Crystal; System; Method; Average combined charge of the outer solvating waters in the intrinsic atomic orbital scheme [e]
NCS⁻ in aqueous solution; "singlet; ligand, in any protonation state: thiocyanate"; ωB97M-V/SMD//B3LYP-D4 with 12 explicit outer waters; -0.21
aqueous-phase C₃H₆O₃; "singlet, protonated at alcohol O and carboxyl O; ligand, in any protonation state: L-lactate"; ωB97M-V/SMD//B3LYP-D4 with 12 explicit outer waters; 0.04
C₆H₅O⁻ in aqueous solution; "singlet; ligand, in any protonation state: phenolate"; ωB97M-V/SMD//B3LYP-D4 with 12 explicit outer waters; -0.34
aqueous-phase [Ce(OH)₂(H₂O)₅]+; capped trigonal prismatic, doublet; ωB97M-V/SMD//B3LYP-D4 with 12 explicit outer waters; 0.04
aqueous HP2O7³⁻; "singlet, protonated at phosphoryl O; ligand, in any protonation state: pyrophosphate"; ωB97M-V/SMD//B3LYP-D4 with 12 explicit outer waters; -0.77
aqueous [Au(OH)(H2O)]; linear, singlet; ωB97M-V/SMD//B3LYP-D4 with 12 explicit outer waters; 0.01
aqueous C2H3N3; "singlet, protonated at ring N; ligand, in any protonation state: 1,2,4-triazole"; ωB97M-V/SMD//B3LYP-D4 with 12 explicit outer waters; -0.10
aqueous-phase C₆H₈O₇; "singlet, protonated at alcohol O and carboxyl O ×3; ligand, in any protonation state: citrate"; ωB97M-V/SMD//B3LYP-D4 with 12 explicit outer waters; 0.14
[Ir(OH)₄(H₂O)₂]⁻ in aqueous solution; oct., spin mult. 1; ωB97M-V/SMD//B3LYP-D4 with 12 explicit outer waters; -0.53
aqueous-phase C₆H₅N₃; "singlet, protonated at ring N; ligand, in any protonation state: benzotriazole"; ωB97M-V/SMD//B3LYP-D4 with 12 explicit outer waters; -0.08
aqueous [V(OH)3(H2O)3]; octahedral, triplet; ωB97M-V/SMD//B3LYP-D4 with 12 explicit outer waters; -0.07
aqueous-phase NH₂OH; "singlet, protonated at O on N; ligand, in any protonation state: hydroxylamine"; ωB97M-V/SMD//B3LYP-D4 with 12 explicit outer waters; -0.06
[SeO₂(OH)]⁻ in aqueous solution; TPY-3 geometry, singlet spin state; ωB97M-V/SMD//B3LYP-D4 with 12 explicit outer waters; -0.37
aqueous-phase C₂H₅NO₂; "singlet, protonated at O on N and amide N; ligand, in any protonation state: acetohydroxamate"; ωB97M-V/SMD//B3LYP-D4 with 12 explicit outer waters; -0.02
[In(H₂O)₆]³⁺ complex in water; oct., spin mult. 1; ωB97M-V/SMD//B3LYP-D4 with 12 explicit outer waters; 0.95
aqueous [Ir(H2O)6]³⁺; octahedral, singlet; ωB97M-V/SMD//B3LYP-D4 with 12 explicit outer waters; 0.99